rhombohedral Ru4Bi3YO14 (R-3m) / DFT-r2SCAN / computed band gap with spin-orbit coupling: 0.00 eV
Mg2ZnRuO6 (R3) / DFT-HSE06 / computed least direct gap: 0.75 eV
cubic SnFeW (F-43m) / DFT-r2SCAN / computed band gap: 0.40 eV
Mg3PtIn (C2/m) / DFT-r2SCAN / mean Bader basin volume (Mg): 7.4 Å³ / mean Bader basin volume (Pt): 39.5 Å³ / mean Bader basin volume (In): 40.4 Å³